formula	symmetry	case	method	remark	result
cubic Mo	Im-3m, #229	freestanding (111) thin film (t = 1.18 nm), 13 atomic layers, with 5.8 H atoms/nm² adsorbed in an ordered layer on the top face, 300 K, current along [10-1]	r2SCAN	not checked against measurements	ballistic conductance per width (Fermi level shifted by -0.2 eV) 6.90 G₀/nm; ballistic conductance per width (Fermi level shifted by -0.1 eV) 6.48 G₀/nm; ballistic conductance per width (Fermi level shifted by +0.1 eV) 6.52 G₀/nm; ballistic conductance per width (Fermi level shifted by +0.2 eV) 5.74 G₀/nm
Si3H8* splitting into SiH3SiH2* and SiH3* on the (111) facet of C54-TiSi2, Si-terminated, with 3.7 N(CH3)2 per nm² preadsorbed	-	1.36 nm² cell	optB88-vdW//rev-vdW-DF2	not checked against measurements; an adsorbed state may be short-lived; it may split as it lands	reaction energy (each species adsorbed separately) 0.12 eV
wurtzite AlN	-	complex of aluminum-site beryllium and aluminum-site titanium (Be(Al)–Ti(Al)), charge -1, spin 1/2, about Cs symmetry, nucleus: Ti with 5 N at 1.91 to 2.74 Å, part of the defect and with the most spin	r²SCAN on HSE06 geometries	-	net spin on the atom (in its Voronoi cell) 0.850 electrons
the aqueous cleavage of the Ta-O bond of TaO(OH)2-OTaO(OH)2 (a cluster model of Ta2O5) by HBr	-	3 further explicit waters, etchant at 1 mol/L, its parts already together, a path on which the metal first binds the new group	ωB97M-V/C-PCM//B3LYP-D4	this method missed its lab check; the change with temperature is unreliable; the metal has fewer neighbors than in many solids, so may react far more easily than its film; the metal may hold too few waters; ωB97M-V's barriers on metals are below measured ones; forms with a further bridge, which can be much lower, were left out	log10 of the Eyring rate per bond in s⁻¹ (80 °C, 1 mol/L of preassociated etchant) 0.9
zinc-blende InP	F-43m, #216	indium-site copper (Cu(In))	r²SCAN+rVV10	the spin is unsure	unpaired electrons (charge -1) 1; unpaired electrons (charge -2) 0.0; local moment on the Cu atom (charge -1, in its PAW sphere) 0.19 μB
a-Ga-Zn-O (cation ratio Ga:Zn = 1:5)	-	Zn atom (with a share of the trapped electrons; neighbours O at 1.94, 2.10 and 2.13 Å; nearest metal Zn at 2.38 Å; 1.65 Å from the defect) at an O vacancy (charge 0; the missing O was bonded to 4 Zn; nearest metals Zn at 1.6 Å, Zn at 1.7 Å, Zn at 1.9 Å, Zn at 2.4 Å and Zn at 3.1 Å)	LAK on r²SCAN geometries	such values missed their lab check; a learned potential made the glass	quadrupole coupling C_Q of ⁶⁷Zn -25.1 MHz; field-gradient asymmetry η 0.70
reduced-density amorphous InGaZnO4 (ρ = 5.24 g cm⁻³)	-	O atom (bonded to 2 In and 1 Ga; to 2 In, 1 Ga and 1 Zn without the defect; 3.30 Å from the defect) at an O vacancy with one H 3.9 Å away (charge -1; as H on metal; the missing O was bonded to 2 In and 1 Ga; the metals nearest to the vacant site are In at 1.6 Å, In at 2.0 Å, In at 2.9 Å, In at 3.5 Å and Ga at 3.5 Å)	r2SCAN	such values missed their lab check; a learned potential made the glass; metals trap two of the electrons, and in HSE06 such forms are almost never as stable as charge +1	quadrupole coupling C_Q of ¹⁷O 2.82 MHz; field-gradient asymmetry η 0.85
hydroxylated α-Al2O3 (0001) with a bridging OH density of 15.3 nm⁻²	-	reaction O-H* + B(OEt)3 → O-B(OEt)2* + EtOH (first ligand exchange), 1.37 nm² cell	r²SCAN+rVV10	-	H-O distance at the transition state (a bond that the reaction forms) 1.79 Å; B-O distance at the transition state (a bond that the reaction forms) 1.52 Å; O-H distance at the transition state (a bond that the reaction breaks) 0.98 Å; B-O distance at the transition state (a bond that the reaction breaks) 1.48 Å; lower bound on the transition state's imaginary frequency 754 cm-1